First-principles data

reaction Ru(Me-amd)2(CO)2* → Ru(Me-amd)(CO)2* + Me-amd* on Ru(0001) precovered with 4.4 C2H5 per nm², 1.59 nm² cell, Me-amd: N,N'-dimethylacetamidinate / rev-vdW-DF2 (remark: the layer rearranges into a higher form than its reference, and a lower one may exist; the search may have missed a lower arrangement of the layer; DFT didn't follow the whole path) / Ru-N distance in the transition state (breaking bond) 2.11 Å / magnitude of the transition state's imaginary frequency (rigid slab) 123 cm-1 / net Bader charge on the adsorbate in the transition state -1.14 e / zero-point correction to the forward barrier -0.06 eV